First-principles data

* PbSSnTe (P-1, No. 2), neutral S-on-Sn antisite defect, 32-atom cell: r2SCAN average displacement of first-nearest-neighbor atoms away from the defect site 0.074 angstrom, largest host-atom relaxation distance 0.411 angstrom